r2SCAN+rVV10 gives Ti2VTeSe4 [No. 1] a ρ of 5.60 g/cm^3, an energy above the convex hull of competing phases of 11 meV atom⁻¹, an energy of cohesion of 4.67 eV per atom and a DOS(EF) of 0.23 per eV per atom.

r2SCAN predicts that SrAg2O2 [I41/amd] has a ρ of 6.68 g/cm^3, an energy above the convex hull of competing phases of 49 meV atom⁻¹ and an energy of cohesion of 3.92 eV per atom.

r2SCAN+U gives YCo(BO3)2 [No. 15] a ρ of 4.63 g/cm^3 and an energy above the convex hull of competing phases of 66 meV atom⁻¹.

HSE06 predicts that the sodium iridium oxide Na2IrO4 [No. 61] has a ρ of 5.94 g/cm^3 and an energy above the convex hull of competing phases of 86 meV atom⁻¹.

r2SCAN+rVV10 gives CdTe (cadmium telluride) [No. 164] a ρ of 5.91 g/cm^3, an energy above the convex hull of competing phases of 91 meV atom⁻¹ and an energy of cohesion of 2.33 eV per atom. When CdTe (F-43m) is measured, the cohesive energy is 96 kcal/mol, or 2.08 eV per atom (four-coordinate structure). When CdTe (zincblende, F-43m) is measured, the density is 5.854 g/cm³.

r2SCAN gives the cesium niobium chromium arsenide Cs2NbCrAs4 [No. 70] (spin-restricted) a ρ of 4.16 g/cm^3, an energy of cohesion of 3.13 eV per atom and a DOS(EF) of 1.12 per eV per atom.

PBEsol predicts that the nickel palladium telluride Ni2Pd7Te [No. 12] has a ρ of 11.37 g/cm^3, an energy above the convex hull of competing phases of 60 meV atom⁻¹ and a DOS(EF) of 1.22 per eV per atom.

r2SCAN predicts that the iron nickel germanide FeNi3Ge4 [No. 6] has a ρ of 8.12 g/cm^3, an energy above the convex hull of competing phases of 37 meV atom⁻¹, an energy of cohesion of 4.44 eV per atom and a DOS(EF) of 0.36 per eV per atom.